r²SCAN+U predicts that FeMg14PbSi8O32 [P-1] (remark: the magnetic order is undecided) has a maximum magnetic moment on an individual atom of 3.50 Bohr magnetons, a magnetic polarization J of 0.08 T and a min(E_non-FM) − EFM of 0.0 meV per magnetic atom. r²SCAN gives GaPtU [P-62m] a maximum magnetic moment on an individual atom of 2.24 Bohr magnetons, a magnetic polarization J of 0.00 T, a spin polarization ratio at the Fermi energy (absolute value) of 0.00 % and a min(E_non-FM) − EFM of -33 meV per magnetic atom. Measurements on GaPtU (P-62m) find a saturation moment per atom of 0.4 μB (Fe2P type, polycrystal, 4.2 K, spontaneous moment). r²SCAN predicts that TaScGe [I4/mmm] (remark: the magnetic order is undecided) has a maximum magnetic moment on an individual atom of 0.18 Bohr magnetons, a magnetic polarization J of 0.00 T, a spin polarization ratio at the Fermi energy (absolute value) of 0.00 % and a min(E_non-FM) − EFM of -3 meV per magnetic atom. r²SCAN gives CoCaAsH [P4/nmm] a maximum magnetic moment on an individual atom of 0.94 Bohr magnetons, a magnetic polarization J of 0.00 T, a spin polarization ratio at the Fermi energy (absolute value) of 0.00 % and a min(E_non-FM) − EFM of -4 meV per magnetic atom. r²SCAN predicts that Hg8MoAs7P8 [P1] has a maximum magnetic moment on an individual atom of 1.80 Bohr magnetons, a magnetic polarization J of 0.00 T and a min(E_non-FM) − EFM of -7 meV per magnetic atom. r²SCAN0 gives Zr15VO32 [P1] (remark: the magnetic order is undecided) a maximum magnetic moment on an individual atom of 0.85 Bohr magnetons and a magnetic polarization J of 0.02 T. r²SCAN+U predicts that HfNi16Si15O48 [P1] has a maximum magnetic moment on an individual atom of 1.72 Bohr magnetons, a magnetic polarization J of 0.00 T and a min(E_non-FM) − EFM of -2 meV per magnetic atom. OFR2 predicts that Co2FeMn [P4/mmm] has a maximum magnetic moment on an individual atom of 2.94 Bohr magnetons, a magnetic polarization J of 2.32 T, a spin polarization ratio at the Fermi energy (absolute value) of 70 % and a min(E_non-FM) − EFM of 159 meV per magnetic atom.